Q: What does HSE06+D3(BJ) give for a near-interface S vacancy complexed with 2 H atoms at a-HfO2/monolayer WS2 (at a depth of 1.5 Å in single-layer WS2 from interface 1) (remark: one site in one model; this method missed its lab check)?
A: The isotropic hyperfine coupling constant A_iso of the 183W nucleus with the most spin density, charge state -1 is -29.9 MHz.